Calculated properties

When PtS2 [P-3m1] (-0.8% biaxial strain in the (0001) plane) is calculated with PBE+D3(BJ), the unit-cell parameter a is 3.555 Å, the unit cell dimension c is 4.726 Å, the ρ is 8.319 g/cc, the ⟨d_NN⟩ is 2.389 Å, the smallest first-neighbour distance of platinum is 2.389 Å and the largest Pt–ligand distance in the first coordination shell is 2.389 Å. As measured, unstrained PtS2 (Cd(OH)2 type, P-3m1) has a = 3.543, c = 5.039 Å (293 K, X-ray powder diffraction). As measured, unstrained PtS2 (P-3m1) has a density of 7.83 g/cm³.
We ran GFN1-xTB (tight binding) on CuPt-ordered In₀.₅Al₀.₅P (uniaxially strained by +2.25% along [112̄0], zero transverse strain) and found that its ΔE vs. the undeformed cell is 4.032 meV per atom and its uniaxial stress (tension positive) is 2.378 GPa.
When TaVO5 [Cm] is calculated with PBE (remark: doubtful), the electron effective mass is 2.82 mₑ.
We ran SevenNet-0 (machine-learned potential) on MoW₂N₃ [Imm2, #44] and found that its bulk modulus K is 355 GPa.
When δ-Ga₃Ni₅ (uniaxial strain ε = +2% along [001]) is calculated with PET-OMAD-S (machine-learned potential), the ΔE vs. the undeformed cell is 2.066 meV per atom and the uniaxial stress (tension positive) is 3.063 GPa.
When FeRuBi₂O₆ [R3, #146] (biaxial ε_∥ = +2%, (0001) plane) is calculated with PBEsol, the volume is 12 Å^3/atom.
We ran GFN1-xTB (tight binding) on GeSi₂N₄ [Pm, #6] (uniaxial strain ε = -1.5% along [100]) and found that its reciprocal of the direction-averaged inverse hole effective mass is 2.042 mₑ, its ΔE vs. the undeformed cell is 1.239 meV per atom and its uniaxial stress (tension positive) is -2.206 GPa.
When Mo₂WNi [Cmm2, #35] (uniaxial strain ε = -0.8% along [100]) is calculated with EAM (force field) (remark: doubtful: it relaxed to a cell whose proportions differ from the given one's by over 8%), the ΔE vs. the undeformed cell is 0.863 meV per atom and the uniaxial stress (tension positive) is -2.305 GPa.